[DFT-LDA] ZrSnP2Cl2, two-dimensional structure (remark: doubtful): electron affinity = 5.59 eV
[HSE06@PBE] In2Ga2SSe3, sheet, -0.75% biaxial strain in its plane (remark: doubtful): electron affinity = 3.78 eV